First-principles data

formula, case, theory, remark, result
Zn2SiO4 glass, "reaction Si-O + H2 → Si-H + H-O of one molecule with one Si-O bond, at one 1.68 Å bond picked as typical, with the attacked Si bonded to 4 O, and the leaving O to 1 Si and 3 Zn at angles of 87°, 108° and 108° to the bond", r2SCAN+rVV10, a learned potential made the glass, "calculated supercell bandgap at the Γ point prior to insertion of the molecule 2.74 eV; calculated E_g (supercell, Γ, pre-reaction complex) 2.81 eV"
amorphous As2Se3, "reaction As-As + HF → As-F + H-As of one molecule with one As-As bond, at one 2.46 Å bond picked as typical, with the attacked As bonded to 2 Se and 1 As, and the leaving As to 2 Se and 1 As at angles of 88° and 105° to the bond", PBE0-D3(BJ) on r2SCAN+rVV10 geometries, a learned potential made the glass; the highest of 2 saddles, calculated Γ-point band gap of the cell at the transition state 2.55 eV
PSG with a cation fraction P/(P + Si) of 1/9 (model Si32P4O74), "reaction P=O + H2 → P(H)-OH of one molecule with one P=O bond, at one 1.45 Å bond picked for a low transition state, with the attacked P bonded to 4 O, and the double bond's O to 1 P", PBE0-D3(BJ) on r2SCAN+rVV10 geometries, the glass is a bond-switching model; the highest of 2 saddles; a higher saddle may lie on the way, calculated Γ-point band gap of the cell at the transition state 7.23 eV
amorphous SiO2 (densified), "reaction Si-O + H2 → Si-H + H-O of one molecule with one Si-O bond, at one 1.65 Å bond picked for a low transition state, with the attacked Si bonded to 4 O, and the leaving O to 2 Si at an angle of 124° to the bond", PBE0-D3(BJ) on r2SCAN+rVV10 geometries, the glass is a bond-switching model, "calculated supercell bandgap at the Γ point prior to insertion of the molecule 8.19 eV; calculated E_g (supercell, Γ, pre-reaction complex) 8.25 eV; calculated Γ-point band gap of the cell at the transition state 7.77 eV; calculated E_g (supercell, Γ, product state) 7.90 eV"
InGaZnO4 glass, "reaction In-O + HBr → In-Br + H-O of one molecule with one In-O bond, at one 2.19 Å bond picked as typical, with the attacked In bonded to 6 O, and the leaving O to 4 In at angles of 108°, 112° and 139° to the bond", r2SCAN+rVV10, a learned potential made the glass, calculated supercell bandgap at the Γ point prior to insertion of the molecule 1.49 eV
"H-containing amorphous SiOCN (11 at.% H, simulated as Si40O40N18C10H14)", "reaction Si-N + CH3OH → Si-OCH3 + H-N of one molecule with one Si-N bond, at one 1.72 Å bond picked as typical, with the attacked Si bonded to 2 O and 2 N, and the leaving N to 3 Si at angles of 122° and 127° to the bond", r2SCAN+rVV10, the glass is a bond-switching model, "calculated supercell bandgap at the Γ point prior to insertion of the molecule 4.34 eV; calculated E_g (supercell, Γ, pre-reaction complex) 4.39 eV"
SrTiO3 glass, "reaction Ti-O + NH3 → Ti-NH2 + H-O of one molecule with one Ti-O bond, at one 1.77 Å bond picked for a low transition state, with the attacked Ti bonded to 5 O, and the leaving O to 1 Ti and 3 Sr at angles of 91°, 100° and 147° to the bond", PBE0-D3(BJ) on r2SCAN+rVV10 geometries, a learned potential made the glass; the attacked bond doesn't fully break, "calculated Γ-point band gap of the cell at the transition state 5.53 eV; calculated E_g (supercell, Γ, product state) 5.62 eV"
Hf2Si2O5N2 glass, "reaction Si-N + H2 → Si-H + H-N of one molecule with one Si-N bond, at one 1.69 Å bond picked as typical, with the attacked Si bonded to 2 O and 2 N, and the leaving N to 3 Si at angles of 120° and 151° to the bond", r2SCAN+rVV10, a learned potential made the glass; the attacked bond doesn't fully break, "calculated Γ-point band gap of the cell at the transition state 2.85 eV; calculated E_g (supercell, Γ, product state) 3.05 eV"
GeS2 glass, "reaction S-S + H2O → S-OH + H-S of one molecule with one S-S bond, at one 2.02 Å bond picked as typical, with the attacked S bonded to 1 S and 1 Ge, and the leaving S to 1 S and 1 Ge at an angle of 105° to the bond", PBE0-D3(BJ) on r2SCAN+rVV10 geometries, a learned potential made the glass, "calculated supercell bandgap at the Γ point prior to insertion of the molecule 3.00 eV; calculated E_g (supercell, Γ, pre-reaction complex) 2.99 eV; calculated E_g (supercell, Γ, product state) 3.02 eV"
WO3 glass, "reaction W-O + HCl → W-Cl + H-O of one molecule with one W-O bond, at one 1.69 Å bond picked as typical, with the attacked W bonded to 5 O, and the leaving O to 1 W", PBE0-D3(BJ) on r2SCAN+rVV10 geometries, "a learned potential made the glass; its cells are open ones, with large voids", "calculated supercell bandgap at the Γ point prior to insertion of the molecule 4.51 eV; calculated E_g (supercell, Γ, pre-reaction complex) 3.82 eV"